{"formula": "(112̄0)-oriented BaCeN₂ surface", "sg": "#194", "case": "thickness t = 9.1 Å", "xc": "SG4", "remark": "doubtful: it includes the strain energy of another functional's geometry", "surface energy σ [J/m²]": 0.84}
{"formula": "MgCdZnS₃", "sg": "#8", "xc": "GGA-PBEsol", "ΔH_f [eV per atom]": -0.96}
{"formula": "orthorhombic lanthanum tantalate", "case": "carbon at the oxygen position (site 1 of 4), 12.5% C doping", "xc": "HSE", "calculated widest DOS gap near the Fermi level E_F [eV]": 1.479, "calculated electronic gap between occupied and empty levels [eV]": 1.479, "total spin moment per cell [μB]": 2}
{"formula": "ZrS (zirconium monosulfide)", "sg": "#129", "case": "chlorine at the sulfur position, 1/16 substitution", "xc": "mBEEF", "remark": "doubtful: it includes the strain energy of another functional's geometry", "substitution energy [eV]": 1.42}